Ga₂CS [I4̄2d], -3.6% (100) biaxial strain | DFT (LDA) | strain energy E_s 25.54 meV atom⁻¹ | mean biaxial stress (tension positive) -7.516 GPa